crystal  space group  system  functional  remark  result  experiment
Sc$_3$RuCo$_2$Sn$_3$  P$\bar{6}$2m  (10$\bar{1}$0) surface, film thickness 6.4 Å  HSE06  -  workfunction 3.84 eV  -
TiCoAl4  Amm2  -  EAM (force field)  -  atomic volume 15.8 Å³/atom  -
Ga5P3Sb2  Imm2  (010) surface, 10.1 Å film  r2SCAN+D3(BJ)  -  conduction band minimum below the vacuum level 4.12 eV  -
Hf$_4$NO  P2$_1$/c  -  HSE06  doubtful: it includes the strain energy of another functional's geometry  E$_{form}$ -1.53 eV per atom  -
ordered AlP$_{0.5}$Sb$_{0.5}$  I$\bar{4}$2d  Sb-site As, substitution level 1/16  HSE06  -  ΔE$_{sub}$ -0.65 eV  -
CaLaPt$_4$Sn$_2$  P$\bar{6}$m2  neutral Ca interstitial, 32-atom cell, chemical potentials of the pure elements  HSE06  doubtful: it includes the strain energy of another functional's geometry  defect formation enthalpy ΔH$_f$ 0.59 eV  -
TiCo7Al8  Fd-3m  far pair  r²SCAN  doubtful  density of states N(E) averaged over approximately E$_F$ ± 0.4 eV 0.449 states/eV per atom; spin polarization near E$_F$ 43.88 %; total spin magnetic moment of the cell 6.214 μ_B; largest atomic spin magnetic moment 0.881 μ_B  -
Ag$_3$Al$_5$  P4/mmm  -  PET-OMat-S (machine-learned potential)  -  bulk modulus B$_0$ 81 GPa  -
LuBiO$_4$  P2/c  -  SevenNet-l3i5 (machine-learned potential)  doubtful  atomic volume 12.9 Å³/atom  -
PdNi$_5$  P$\bar{3}$m1  (11$\bar{2}$0) surface, film thickness 7.6 Å  HSE06  -  net magnetization 0.81 μB/atom  -
PdCuAl$_2$  P4/mmm  neutral Al vacancy, 32-atom cell, chemical potentials of the pure elements  PBEsol  doubtful  defect formation enthalpy ΔH$_f$ 1.38 eV  -
wolframite-type ScTaO$_4$  -  Ta-site Se, substitution level 1/4  LDA  -  total spin magnetic moment of the cell 0.975 μ_B; largest atomic spin magnetic moment 0.146 μ_B  -
ordered Ge$_{0.5}$Si$_{0.5}$O$_2$  P$\bar{4}$2$_1$m  neutral O interstitial, 24-atom supercell  B3LYP  -  calculated largest E$_g$ near the Fermi energy 5.507 eV; calculated E$_{gap}$ (HOMO-LUMO) 5.507 eV  -
La3AlGa4SnO14  P3  -  HSE06  -  calculated bandgap 5.37 eV  -
Hf$_2$As  P31m  As-site Sb (site 1 of 2), substitution level 1/9  r²SCAN  -  ΔE$_{sub}$ 1.72 eV  -
Zn$_2$SiO$_4$-II  -  Zn-site Fe, substitution level 1/12  HISS  -  calculated largest E$_g$ near the Fermi energy 3.792 eV; calculated E$_{gap}$ (HOMO-LUMO) 3.792 eV; total spin magnetic moment of the cell 4 μ_B; largest atomic spin magnetic moment 3.514 μ_B  undoped Zn2SiO4 (willemite, R-3): band gap = 5.4 eV